Compound, Space group, Case, Theory, Largest long-lived d-shell local moment in the paramagnetic state [Bohr magnetons], Maximum short-time (τ = 0) d-shell moment [Bohr magnetons]
α-PbO2-type tin dioxide, Pbcn, "Mn_Sn defect, 25% Mn-doped", PBEsol+DMFT, 2.984, 3.177
Sc3Ir2CoSn3, P-62m, -, PBEsol+DMFT, 0.324, 1.374